| Compound | Symmetry | Case | Functional | Remark | Result |
|---|---|---|---|---|---|
| Sc3Zr3Ni2 | Amm2, no. 38 | interstitial hydrogen | r²SCAN | - | single-atom hydrogen binding energy in the host 1.02 eV; V(host + one H atom) − V(host) 1.6 Å3; difference in total cell magnetic moment (with minus without one interstitial H atom) 0.80 Bohr magnetons |
| Ir32ZnAl31 | R3m, no. 160 | interstitial hydrogen | r²SCAN | - | single-atom hydrogen binding energy in the host -1.03 eV; V(host + one H atom) − V(host) 4.0 Å3 |
| In3SbTe4 | R-3m, no. 166 | interstitial hydrogen | r²SCAN+rVV10 | - | single-atom hydrogen binding energy in the host -0.77 eV; V(host + one H atom) − V(host) 10.2 Å3; difference in total cell magnetic moment (with minus without one interstitial H atom) 0.00 Bohr magnetons |
| TbScPd | I41/amd | interstitial H | r²SCAN | 4f moments left out | single-atom hydrogen binding energy in the host 0.83 eV; V(host + one H atom) − V(host) 0.6 Å3; difference in total cell magnetic moment (with minus without one interstitial H atom) 0.00 Bohr magnetons |